DFT results

| crystal | space group | system | functional | result |
|---|---|---|---|---|
| Ta2AsP | Imm2 | - | GGA-PBE | density 11.59 g/cm³; mean distance to the nearest neighbour 2.560 Å; lattice constant a 3.379 Å; lattice constant b 3.420 Å; lattice constant c 11.60 Å; mean distance from Ta to its 6 nearest neighbours 2.586 Å |
| Cs2Na2TeS | P21/m | 2 + 2 superlattice | GGA-PBE | density 3.606 g/cm³; mean distance to the nearest neighbour 3.177 Å; lattice constant a 8.379 Å; lattice constant b 5.093 Å; lattice constant c 10.18 Å; β of the conventional cell 90.12 ° |